Calculated properties

We ran r2SCAN meta-GGA on an In atom (bonded to 5 O; to 4 O without the defect; 3.42 Å from the defect) at an O vacancy (charge +2; the missing O was bonded to 2 In, 1 Ga and 1 Zn; nearest metals Ga at 2.0 Å, In at 2.1 Å, Zn at 2.2 Å, In at 2.2 Å and In at 3.4 Å) in amorphous multicomponent oxide with In, Ga and Zn cations in a mole ratio of 3:2:1 (remark: not checked against measurements; a learned potential made the glass; without the cell's charged background, about 0.2 eV higher per unit of positive charge; with the core hole its sign may differ) and found that its initial-state In 1s binding-energy shift (relative to its element's mean in the defect-free film) is 0.39 eV and its initial-state In 1s binding-energy shift (relative to the same atom without the defect) is 0.15 eV.